orthorhombic In2NiFeCo2Zr4 (Amm2, orthorhombic) by DFT-PBEsol -> average nearest-neighbor distance around Fe (CN = 9) 2.672 Å